TaAsO4 [P21/c]
functional: r²SCAN
energy of formation: -2.33 eV per atom

Pb2MoO8S [I-4, No. 82]
functional: r²SCAN+rVV10
hole self-trapping energy: 0.32 eV
depth of the self-trapped hole's level: 1.26 eV

Sr11Pb4Ti10O35 [I4]
functional: r²SCAN
density: 6.02 g/cm³
energy above competing phases: 48 meV/atom
cohesive energy: 6.05 eV/atom

Sn2Pb2Au3Mn [P-3m1, No. 164]
functional: r²SCAN
shear modulus: 21 GPa
Young's modulus: 58 GPa

TaHfLaBaO4N2 [Cmc2_1, No. 36]
functional: r²SCAN+rVV10
density: 8.31 g/cm³
energy above competing phases: 137 meV/atom
cohesive energy: 7.13 eV/atom

SnIn3Ba3B4N4 [P3m1, No. 156]
functional: r²SCAN
density: 4.79 g/cm³
cohesive energy: 5.01 eV/atom
states at Fermi level: 0.25 per eV per atom

dreyerite (VBiO4)
functional: G0W0@r²SCAN, before the exciton
theoretical band gap by G0W0, before the exciton: 4.15 eV

Cs3SeS4 [P-1, No. 2]
functional: r²SCAN+rVV10
density: 3.48 g/cm³
energy above competing phases: 39 meV/atom
cohesive energy: 3.10 eV/atom

KLaSiO4 [Pnma]
functional: HSE06
theoretical least direct gap: 5.45 eV
theoretical band gap with spin-orbit coupling: 5.44 eV
density: 3.98 g/cm³
energy above competing phases: 24 meV/atom

Hf5SiN3 [P63mc]
functional: r²SCAN
bulk modulus: 208 GPa

TaHf5Rb2N9 [Cm, No. 8]
functional: r²SCAN
density: 8.84 g/cm³
energy above competing phases: 6 meV/atom

defect chalcopyrite CdAl2S4 [I-4], (101) surface
functional: r²SCAN+rVV10
remark: may be polar
surface energy: 0.75 J/m²

ZnBe9Pd2 [P-4m2, No. 115]
functional: r²SCAN
net moment: 0.00 μB per atom

Zr2ScC3 [C2/m, No. 12]
functional: GGA-PBEsol
shear modulus: 140 GPa
Young's modulus: 342 GPa

Y2S3 [Pnma, No. 62]
functional: r²SCAN
density: 4.20 g/cm³
cohesive energy: 5.81 eV/atom
experiment: Y2S3 (P21/m): cohesive energy = 5.91 eV per atom (heats of formation); Y2S3 (δ, P21/m): density = 3.87 g/cm³

NaRu11O47Br [P1, No. 1]
functional: optB86b-vdW
volume: 15.8 Å³ per atom

Cu4ScAs2 [P4_2/mnm, No. 136]
functional: r²SCAN
energy of formation: -0.41 eV per atom

Sn2Hg3Ag4Se9 [P1, No. 1]
functional: r²SCAN+rVV10
theoretical band gap: 0.52 eV

Cs2CuGaBi2 [P42/m]
functional: r²SCAN
net moment: 0.00 μB per atom

PdPrSb [P6_3/mmc, No. 194]
functional: r²SCAN
density: 8.22 g/cm³
energy above competing phases: 16 meV/atom
states at Fermi level: 0.33 per eV per atom

Mo6HfS14I4Br2Cl6 [C2/m, No. 12]
functional: r²SCAN+rVV10
theoretical band gap: 2.07 eV

ilmenite-type NiMnO3 [R-3], (0001) surface, slab: large
functional: the study of adsorption in HSE06+D4 (starting from r²SCAN's structures)
adsorption energy of OH by HSE06+D4: 1.27 eV

ZnNi2Mg5Sb2Te4 [R3m, No. 160]
functional: r²SCAN
net moment: 0.00 μB per atom

(111)-oriented half-Heusler NiTiSb surface
functional: r²SCAN
surface energy: 1.17 J/m²